1. Cr3Si-type Mo3Sn (210): r2SCAN workfunction 4.35 eV
2. Zr4Ru2In5 (space group P2/m), (100) surface: r2SCAN workfunction 4.47 eV
3. Co3B (201) (space group Pnma): r2SCAN workfunction 4.70 eV
4. YRu2Si (space group Cmcm), (150) surface: r2SCAN workfunction 4.09 eV
5. TmPt2Si (100) (space group Pnma): r2SCAN workfunction 3.00 eV
6. ScNb2Si2 (210) (space group P4/mbm): r2SCAN workfunction 4.00 eV
7. Heusler Co2MnGa (space group Fm-3m), (331) surface: r2SCAN workfunction 4.42 eV
8. Ti3Se4 (101) (space group C2/m): r2SCAN workfunction 4.39 eV